DFT results

1. W(110) (clean surface), reaction C4H12NSi* → CH3* + C3H9NSi* at a full inhibitor layer of bis(dimethylamino)dimethylsilane (bound by SiMe2(NMe2)2 → SiC4H12N* + C2H6N*; 1.3 per nm²), slab cell with a surface area of 1.48 nm²: optB88-vdW//r2SCAN+rVV10 (remark: r2SCAN+rVV10 missed its lab check on layers' densities and losses) activation barrier 0.76 eV
2. Mo(110) with a (2×1) overlayer of 0.5 ML O in threefold hollow sites, reaction MoO2Cl2 → MoO2Cl* + Cl* at a full inhibitor layer of butanethiol (bound by BuSH → C4H9S* + ½ H2; 5.0 per nm²), slab cell with a surface area of 1.82 nm²: optB88-vdW//r2SCAN+rVV10 (remark: not checked against measurements; from a constrained structure, not a true saddle; the inhibitors move aside, over an unknown barrier; the top may be a constrained point on the way into the layer) transition-state energy (relative to the separated reactants) 0.35 eV, shift of the transition-state energy by the inhibitor (inhibited less uninhibited surface, each at its best site) 2.09 eV
3. bare Cu(111), reaction Ru(C6H6)(chd) → C12H13Ru* + H* (by C-H scission; Ru(C6H6)(chd) = (benzene)(1,3-cyclohexadiene)ruthenium), 0.88 nm² cell: rev-vdW-DF2//r2SCAN+rVV10 (remark: not checked against measurements) reaction energy (from the separated reactants to the adsorbed products, with the surface annealed) -0.47 eV
4. Ru(0001) (clean surface), tricarbonyl(trimethylenemethane)ruthenium adsorbed on a full inhibitor layer of pinacolborane (bound by HBpin → BC6H12O2* + ½ H2; 2.5 per nm²), slab cell with a surface area of 1.57 nm²: transition-state theory on r2SCAN+rVV10 (remark: not checked against measurements; with estimated vibrations) log10 of the rate constant of molecular desorption in s⁻¹ (150 °C) 12.9
5. amorphous Ta2O5 with 4.7 OH per nm², carrying the product of O-H* + MoO2Br2 → O-MoO2Br* + HBr, H2 adsorbed, 1.27 nm² cell: rev-vdW-DF2//r2SCAN+rVV10 (remark: not checked against measurements; one patch of a glass that a learned potential made; the precursor's own reaction is doubtful; the reference surface relaxed to a lower form; the slab has a lower form) molecular adsorption energy (negative if bound) -0.10 eV
6. pristine TiN(100), reaction [CH3O]* + Mo(cht)(CO)3 → [CH3O]Mo(cht)(CO)2* + CO (Mo(cht)(CO)3 = tricarbonyl(cycloheptatriene)molybdenum) at a full inhibitor layer of trimethoxy(propyl)silane (bound by Si(nPr)(OMe)3 → SiC5H13O2* + CH3O*; 1.7 per nm²), less one molecule per cell,, A = 1.78 nm², P = 10 Pa: transition-state theory on r2SCAN+rVV10 (remark: not checked against measurements; a spectator ligand has slipped on or left its metal; an unconfirmed saddle; with estimated vibrations) Arrhenius activation energy of the reaction from the adsorbed state (250 °C) 1.35 eV, log10 of the prefactor of the reaction from the adsorbed state in s⁻¹ (250 °C) 13.1, log10 of the rate constant of the reaction from the adsorbed state in s⁻¹ (250 °C) 0.1, log10 of the reverse rate constant in s⁻¹ (250 °C) 10.8, log10 of the reaction probability per collision (250 °C) -4.5
7. β-Si3N4(0001) with 6.0 OH and 6.0 NH per nm², (benzene)(1,3-cyclohexadiene)ruthenium adsorbed, 1.50 nm² cell: transition-state theory on ωB97M-V//r2SCAN+rVV10 (remark: not checked against measurements; the slab has a lower form) Arrhenius activation energy of molecular desorption (250 °C) 0.75 eV, log10 of the rate constant of molecular desorption in s⁻¹ (150 °C) 9.1, log10 of the rate constant of molecular desorption in s⁻¹ (250 °C) 10.9, log10 of the rate constant of molecular desorption in s⁻¹ (350 °C) 12.0, log10 of the rate constant of molecular desorption in s⁻¹ (450 °C) 12.8
8. a-HfO2 with a surface OH coverage of 6.7 per nm², reaction GaCl3 → GaCl2* + Cl* at a full inhibitor layer of aniline (bound by aniline + OH* → C6H6N* + H2O; 4.2 per nm²), less one molecule per cell,, A = 1.19 nm², P = 10 Pa: transition-state theory on r2SCAN+rVV10 (remark: not checked against measurements; one patch of a glass that a learned potential made; with estimated vibrations) log10 of the prefactor of the reaction from the adsorbed state in s⁻¹ (250 °C) 12.8, log10 of the rate constant of the reaction from the adsorbed state in s⁻¹ (250 °C) 8.1
9. hydroxylated monoclinic ZrO2(-111), with 4.5 bridging OH per nm², carrying the product of Mo(PhEt)2 → Mo(PhEt)* + PhEt, reaction Mo(PhEt)* + H2 → MoH(PhEt·H)*, slab cell with a surface area of 1.33 nm²: r2SCAN+rVV10 (remark: the path runs on past a lower product; the precursor's own reaction is doubtful) length of the new H-C bond in the product 1.09 Å, length of the new Mo-H bond in the product 1.86 Å
10. bare C54-TiSi2(001), reaction Hf(MeCp)2Me(OMe) → Hf(MeCp)2Me* + OMe* (Hf(MeCp)2Me(OMe) = methoxo(methyl)bis(methylcyclopentadienyl)hafnium), 1.57 nm² cell: r2SCAN+rVV10 (remark: this method missed its lab check on barriers; a lower, reacted state exists; the saddle may be that of another motion; the slab has a lower form) activation barrier (from the adsorbed state) 0.22 eV
11. Pt(111) (clean surface), reaction Ru(EtCp)(NC4H4) → Ru(NC4H4)* + EtCp* (Ru(EtCp)(NC4H4) = (ethylcyclopentadienyl)(pyrrolyl)ruthenium), A = 1.07 nm², P = 10 Pa: transition-state theory on rev-vdW-DF2//r2SCAN+rVV10 (remark: this method missed its lab check on sticking probabilities; a lower, reacted state exists; crowded by its periodic images; its electronic state is in doubt; with estimated vibrations) log10 of the net rate per site in s⁻¹, ignoring competing reactions (150 °C) 2.4, log10 of the net rate per site in s⁻¹, ignoring competing reactions (250 °C) 3.8, log10 of the net rate per site in s⁻¹, ignoring competing reactions (350 °C) 3.5, log10 of the net rate per site in s⁻¹, ignoring competing reactions (450 °C) 1.8
12. amorphous WO3 surface bearing 4.1 OH groups per square nanometer, a model of the native oxide on W metal, tricarbonyl(trimethylenemethane)ruthenium adsorbed on a full inhibitor layer of 3-hexyne (bound by hexyne + H* → C6H11*; 2.7 per nm²), less one molecule per cell,, slab cell with a surface area of 1.46 nm²: r2SCAN+rVV10 (remark: one patch of a glass that a learned potential made) shortest distance from the molecule's O to the surface's W 3.34 Å, height of the precursor's Ru above the undisturbed layer's top heavy atom 0.1 Å, net Bader charge of the adsorbed molecule -0.01 e
13. Si(100)-(2×1), with one H on each dimer atom, carrying the product of Mo(C6H6)2 → Mo(C6H6)* + C6H6, H2 adsorbed, slab cell with a surface area of 1.18 nm²: r2SCAN+rVV10 (remark: a bond of the adsorbed molecule is much longer than in the gas; the precursor's own reaction is doubtful) shortest distance from the molecule's H to the surface's Mo 1.77 Å, elongation of the molecule's most stretched H-H bond on adsorption 22 %
14. a-SiO2 with a surface OH coverage of 4.1 per nm², reaction Mo(CO)6 → Mo(CO)5* + CO at a full inhibitor layer of octylphosphonic acid (bound by OctPO3H2 + OH* → PC8H18O3* + H2O; 4.1 per nm²), less one molecule per cell,, A = 1.45 nm², P = 10 Pa: transition-state theory on HSE06-D3(BJ)//r2SCAN+rVV10 (remark: not checked against measurements; an unconfirmed saddle; one patch of a glass that a learned potential made; the reference layer relaxed to a lower form; the separated products may be too high; the slab has a lower form; with estimated vibrations) log10 of the net rate per site in s⁻¹, ignoring competing reactions (150 °C) -19.8, log10 of the net rate per site in s⁻¹, ignoring competing reactions (250 °C) -16.1, log10 of the net rate per site in s⁻¹, ignoring competing reactions (350 °C) -13.6
15. bare Co(0001), reaction HfCl4 → HfCl3* + Cl* at a full inhibitor layer of trimethoxy(propyl)silane (bound by Si(nPr)(OMe)3 → SiC6H15O3* + ½ H2; 1.4 per nm²), less one molecule per cell,, 1.47 nm² cell: r2SCAN+rVV10 (remark: not checked against measurements; from a constrained structure, not a true saddle) transition-state energy (relative to the separated reactants) -2.28 eV, activation barrier (from the adsorbed state) 0.07 eV, shift of the transition-state energy by the inhibitor (inhibited less uninhibited surface, each at its best site) -0.21 eV
16. hydroxylated hexagonal La2O3(0001), with 10.0 OH per nm², tricarbonyl(trimethylenemethane)ruthenium adsorbed on a full inhibitor layer of butanethiol (bound by BuSH + OH* → C4H9S* + H2O; 5.8 per nm²), less one molecule per cell,, 1.20 nm² cell: transition-state theory on ωB97M-V//r2SCAN+rVV10 (remark: not checked against measurements; the slab has a lower form; the surface has many forms, and lower ones may exist; with estimated vibrations) Arrhenius activation energy of molecular desorption (250 °C) 0.58 eV, log10 of the rate constant of molecular desorption in s⁻¹ (150 °C) 10.7, log10 of the rate constant of molecular desorption in s⁻¹ (250 °C) 12.0, log10 of the rate constant of molecular desorption in s⁻¹ (350 °C) 12.9
17. pristine NiAl(110), reaction [C4H9S]* + HfCl4 → Cl* + [C4H9S]HfCl3 at a full inhibitor layer of butanethiol (bound by BuSH → C4H9S* + ½ H2; 6.5 per nm²), less one molecule per cell,, slab cell with a surface area of 0.92 nm²: rev-vdW-DF2//r2SCAN+rVV10 (remark: not checked against measurements; a structure isn't fully relaxed; the reference layer relaxed to a lower form; the top may be a constrained point on the way into the layer) transition-state energy (relative to the separated reactants) 3.22 eV
18. Ir(111) (clean surface), reaction C4H9S* → C4H8 + SH* at a full inhibitor layer of butanethiol (bound by BuSH → C4H9S* + ½ H2; 5.7 per nm²), slab cell with a surface area of 1.59 nm²: r2SCAN+rVV10 (remark: a structure isn't fully relaxed) H-S distance at the transition state (a bond that the reaction forms) 1.61 Å, S-C distance at the transition state (a bond that the reaction breaks) 3.46 Å, C-H distance at the transition state (a bond that the reaction breaks) 1.37 Å, lower bound on the transition state's imaginary frequency 678 cm-1
19. amorphous MoO3 with 4.1 OH per nm² (a model of molybdenum's native oxide), carrying the product of O-H* + Ru(EtCp)(dmpd) → O-Ru(EtCp)* + Hdmpd, reaction Ru(EtCp)* + H2 → RuH(EtCp)* + H* (with that H on an atom that held the fragment), 1.46 nm² cell, gas at 10 Pa: transition-state theory on r2SCAN+rVV10 (remark: not checked against measurements; from a constrained structure, not a true saddle; one patch of a glass that a learned potential made; the precursor's own reaction is doubtful; the product can fall back, so it assumes a further step that takes 1 s; with estimated vibrations) log10 of the net rate per site in s⁻¹, ignoring competing reactions (150 °C) -7.7, log10 of the net rate per site in s⁻¹, ignoring competing reactions (250 °C) -8.2, log10 of the net rate per site in s⁻¹, ignoring competing reactions (350 °C) -8.5, log10 of the net rate per site in s⁻¹, ignoring competing reactions (450 °C) -8.8
20. (2×1)-reconstructed Si0.5Ge0.5(100) with each dimer atom capped by one H, reaction Ge-H* + MoF6 → Ge-F* + MoHF5, slab cell with a surface area of 1.22 nm²: r2SCAN+rVV10 (remark: one random arrangement of the alloy) Ge-F distance at the transition state (a bond that the reaction forms) 2.14 Å, Mo-H distance at the transition state (a bond that the reaction forms) 1.79 Å, Ge-H distance at the transition state (a bond that the reaction breaks) 1.71 Å, lower bound on the transition state's imaginary frequency 96 cm-1
21. a-Al2O3 with a surface OH coverage of 7.2 per nm², reaction C8H11O2Si* + H2 → C8H12O2Si + H* at a full inhibitor layer of trimethoxy(phenyl)silane (bound by SiPh(OMe)3 + H* → SiC8H11O2* + CH4O; 1.8 per nm²), A = 1.11 nm², P = 10 Pa: transition-state theory on ωB97M-V//r2SCAN+rVV10 (remark: r2SCAN+rVV10 missed its lab check on layers' densities and losses; a higher saddle may lie on the way; one patch of a glass that a learned potential made; the slab has a lower form) log10 of the net rate per site in s⁻¹, ignoring competing reactions (150 °C) -23.1, log10 of the net rate per site in s⁻¹, ignoring competing reactions (250 °C) -18.3, log10 of the net rate per site in s⁻¹, ignoring competing reactions (350 °C) -15.0, log10 of the net rate per site in s⁻¹, ignoring competing reactions (450 °C) -12.7